1. reaction SiF3-OSi(CH3)3 + OH⁻ (aqueous Si–O cleavage, cluster model for silylated oxides or low-k films), explicit solvation by 3 further H2O, 1 mol dm⁻³ etchant, by an associative mechanism: LC-ωPBE-D3(BJ)/SMD//B3LYP-D4 (remark: this method missed its lab check) Gibbs energy barrier at 25 °C (largest rise from the reactants or any minimum reached first) 71.9 kJ/mol, log10 of the Eyring rate per bond in s⁻¹ (25 °C, 1 mol/L of etchant) 0.2
2. Ge–Si bond cleavage in Ge(SiH3)2(OH)-SiH3 (a cluster model of SiGe) by HF in aqueous solution, 3 more waters included explicitly, 1 mol dm⁻³ etchant, proceeds directly with no adduct: LC-ωPBE-D3(BJ)/SMD//B3LYP-D4 (remark: this method missed its lab check; ωB97M-V's barriers for Ge and SiGe are far above those from measured etch rates) Gibbs energy barrier at 25 °C (largest rise from the reactants or any minimum reached first) 169.2 kJ/mol, log10 of the Eyring rate per bond in s⁻¹ (25 °C, 1 mol/L of etchant) -16.8